Compound, Space group, System, Method, Remark, Work function [eV], experimental value
hcp Ru, P63/mmc, "(11-20) surface, 6.8 Å film", DFT-PBE, -, 4.5, "Ru (hcp, P63/mmc): work function 4.7 eV"
NbAs, I41md, "(110) surface, 6.1 Å film", DFT (LDA), -, 4.1, -
copper zinc oxide CuZnO2, P3m1, "(11-20)-oriented surface, 9.6 Å thin film", DFT-PBEsol, -, 5.7, -
WMoSi4, Pmmn, "(010) surface, 3.9 Å film", DFT-PBE, -, 4.5, -
C40 NbSi2, P6422, "(0001) surface, 11.0 Å film", DFT-PBEsol, -, 4.1, NbSi2 (P6222): work function 4.2 eV
zirconium titanium carbide ZrTiC2, Pmmn, "(010)-oriented surface, 6.8 Å thin film", DFT-r2SCAN, -, 4.0, -
CrAgSeTe(11-20) slab, R3m, 3.8 Å thin film, DFT (LDA), -, 4.8, -
Nb2PdS3Se3, Cm, "free-standing 2D crystal, 1L", r2SCAN+D3(BJ), doubtful, 5.5, -